Task: estimate the PBEsol+U+V result for NaMnCl4 [R-3] (element: Mn).
Answer: mean linear-response U 6.29 eV, mean linear-response V (metal–ligand) 0.31 eV and d character of the VBM (PBEsol+U+V) 1 %

Task: estimate the PBEsol+U+V result for Co2Cs3O5 [Pm, No. 6] (element: Co).
Answer: mean linear-response U 7.37 eV, mean linear-response V (metal–ligand) 1.80 eV and d character of the VBM (PBEsol+U+V) 11 %